## monoclinic Ag5 Al4 Zn3 (space group Cm)
SevenNet-l3i5 (machine-learned potential) results
average volume per atom: 16.6 A^3/atom

## Mo3Ni (space group Pm-3n)
DFT (PBEsol) results
remark: without LO-TO splitting
ω_max(Γ): 300 1/cm

## BaNiO3 (space group P63mc), -1% biaxial strain in the (0001) plane
DFT (PBEsol) results
strain component in the direction normal to (0001): 0.248 %

## Ag2AlGaO4 (space group P-6m2), 2 + 2 superlattice
PET-OMAD-S+D3(BJ) (machine-learned potential) results
average lattice thermal conductivity at 300 K: 27.39 W/mK
κ_lat ⊥ c at 300 K: 30.09 W/mK
κL along the c axis at 300 K: 22.00 W/mK
directionally averaged lattice thermal conductivity at 300 K without isotope scattering: 27.76 W/mK

## tetragonal Al2 As1 Cu1 Te2 (space group I-4m2)
HSE06 hybrid DFT results
remark: without LO-TO splitting
ω_max(Γ): 374 1/cm

## orthorhombic red lead (space group Pbam), +1.5% strain applied along the [010] axis
r2SCAN meta-GGA results
lattice parameter a: 6.934 Å
length of lattice vector b: 10.10 Å
lattice parameter c: 3.438 Å
ρ_calc: 9.460 g/cm³
mean distance to the closest neighbouring atom: 2.231 Å
shortest O nearest-neighbour distance: 2.172 Å
experiment: unstrained Pb3O4 (minium, tetragonal, P42/mbc): density 8.9 g/cm³

## RuRhAl2 (space group Fm-3m)
r2SCAN meta-GGA results
electron-phonon coupling strength λ: 0.114
300 K electron mean free path: 41.98 nm

## Li2CdSnTe4 (space group I-4)
PBEsol+D3 results
average volume per atom: 31.1 A^3/atom

## tetragonal Ag1 Mg4 Rb3 Sb4 (space group I4mm)
HSE06 hybrid DFT results
calculated band gap Eg: 0.44 eV

## cubic indium monotelluride (space group Fm-3m), (111) in-plane biaxial strain of +2.4%, no out-of-plane cell relaxation
HSE06 hybrid DFT results
strain energy per atom: 10.59 meV per atom
mean in-plane stress (negative in compression): 2.194 GPa

## monoclinic Al3 As1 In3 P5 (space group Cm), lattice parameters set to In3Al3P5Sb values
HSE06 hybrid DFT results
wavenumber of the lowest-lying optical phonon at the Brillouin zone centre (negative if imaginary): 63.10 1/cm

## orthorhombic Ba1 Cu3 O5 Sr1 (space group Amm2)
r2SCAN meta-GGA results
average volume per atom: 14.1 A^3/atom

## cubic La4 O3 Se1 (space group Pm-3m)
PET-OMAD-S (machine-learned potential) results
average volume per atom: 20.3 A^3/atom

## tetragonal Al4 Ir6 Ta1 V1 (space group I4/mmm), +2.4% strain applied along the [001] axis
DFT (PBEsol) results
electronic density of states near the Fermi level (within about 0.4 eV): 0.384 states/eV per atom
strain energy per atom: 6.207 meV per atom
applied uniaxial stress (σ > 0 for tension): 6.083 GPa

## tetragonal Cu2 Ga1 S4 Tl1 (space group I-42m)
DFT (PBEsol) results
average volume per atom: 19.9 A^3/atom

## Sr2CaAl (space group P4/mmm)
HISS+SOC results
electronic density of states near the Fermi level (within about 0.2 eV): 0.477 states/eV per atom
average Fermi velocity: 4.629 10⁵ m/s

## monoclinic Au1 Ba1 Na1 Se1 Te1 (space group P2), -1.6% strain applied along the [010] axis
M05-2X results
calculated minimum vertical band gap: 5.436 eV

## cubic Ge1 Mn1 Rh1 Ru1 (space group F-43m)
HSE06 hybrid DFT results
remark: without LO-TO splitting
ω_max(Γ): 265 1/cm

## VPd2Au (space group P4/mmm), -0.75% uniaxial strain along [100]
DFT (PBEsol) results
average volume per atom: 14.7 A^3/atom

## rhombohedral C1 Hf2 Mg1 (space group R3m)
PET-MAD-S 1.6 (machine-learned potential) results
bulk modulus K: 84 GPa

## orthorhombic Cu1 Mo2 Rh1 (space group Pmmm)
r2SCAN meta-GGA results
remark: without LO-TO splitting
ω_max(Γ): 240 1/cm

## trigonal Al4 Cu1 Ti1 (space group P3m1)
DFT (PBEsol) results
average volume per atom: 15.3 A^3/atom

## cubic Ru2 V1 Zn1 (space group Fm-3m), at p = 10 GPa
HSE06 hybrid DFT results
average volume per atom: 12.7 A^3/atom

## ScNiAs (space group F-43m)
HSE06 hybrid DFT results
formation energy per atom: -1.18 eV/atom

## monoclinic Al1 Hf1 N2 Y1 (space group C2/m)
BEEF-vdW results
electronic density of states near the Fermi level (within about 0.4 eV): 0.419 states/eV per atom
ΔE_mix vs. R-3m Al2HfN2 and R-3m Y2HfN2: -52.88 meV per atom

## KNaO (space group P4/nmm)
r2SCAN meta-GGA results
average volume per atom: 16.2 A^3/atom

## trigonal Hf1 Pt2 S4 Se2 (space group P-3m1)
optB86b-vdW results
calculated band gap Eg: 0.42 eV

## kesterite Ag2ZnSnTe4, (001) in-plane biaxial strain of +2.25%, no out-of-plane cell relaxation
r2SCAN+SOC results
calculated minimum vertical band gap: 0.158 eV

## W2B (space group I4/mcm)
optB88-vdW results
electronic density of states near the Fermi level (within about 0.2 eV): 0.585 states/eV per atom

## orthorhombic B2 Ni1 Pt1 (space group Pmn21), lattice parameters set to CoNiB2 values
HSE06 hybrid DFT results
calculated band gap Eg: 0.00 eV

## Nb3W5 (space group Pmm2)
N12 results
formation energy per atom: 0.07 eV/atom

## CaAg2In (space group Fm-3m)
AM05 results
average volume per atom: 21.0 A^3/atom